Computed values

ZrNbGe2Sb2 [P4mm] by DFT-PBEsol → density of states within about 0.2 eV of the Fermi level 0.281 states/eV per atom, shear modulus (Hill average) 87.94 GPa, Young's modulus (Hill average) 212.7 GPa, elastic constant C11 206.0 GPa, elastic constant C12 78.89 GPa, elastic constant C13 70.86 GPa
La2TlTe [Cmcm] by DFT-HSE06 → density of states within about 0.2 eV of the Fermi level 0.491 states/eV per atom
MoNi3 [Pmmm] by DFT-HSE06 → density of states within about 0.2 eV of the Fermi level 0.539 states/eV per atom, mean Fermi velocity 4.932 10⁵ m/s
Cu3Rh2Pt [P3m1] by mBEEF → density of states within about 0.2 eV of the Fermi level 1.106 states/eV per atom
CaAg2In [P4/mmm] by MS2 → density of states within about 0.2 eV of the Fermi level 0.452 states/eV per atom
VRu2Zn [P4/mmm], uniaxial ε_[110] = -1.5%, ε_⊥ = 0 by DFT-PBEsol → density of states within about 0.2 eV of the Fermi level 0.665 states/eV per atom, mean Fermi velocity 3.587 10⁵ m/s, energy relative to the unstrained cell 3.933 meV/atom, uniaxial stress, positive in tension -6.598 GPa
NbIr [P4/mmm], +1.6% (110) biaxial strain by DFT-PBEsol → density of states within about 0.2 eV of the Fermi level 0.846 states/eV per atom, mean Fermi velocity 6.097 10⁵ m/s, energy relative to the unstrained cell 7.051 meV/atom, mean in-plane stress, positive in tension 4.247 GPa
TiCr2 [Fd-3m], ε_[111] = +1%, uniaxial by AM05 → density of states within about 0.2 eV of the Fermi level 0.545 states/eV per atom